- Bi₃AuS₅ (bismuth gold sulfide) (space group C2/m): HSE06 theoretical bandgap energy 0.45 eV
- intermetallic Y₃TiBi₅ (space group P6₃/mcm): r2SCAN+rVV10 mean ε2 over 800–2500 nm (interband only, no Drude term) 32